| compound | case | functional | remark | peak cross-section of the O K-edge absorption (the only peak) [Mb] |
|---|---|---|---|---|
| amorphous InGaZnO₄ | O atom (neighbours Ga at 1.88 Å (which has 4 O), Zn at 1.95 Å (4 O), Ga at 1.98 Å (4 O), Zn at 2.26 Å (5 O)), pristine, quenched model 5, 1 eV broadening, energies calibrated against the measured ZnO peak | r2SCAN with a full core hole | not checked against measurements; a learned potential made the glass | 1.27 |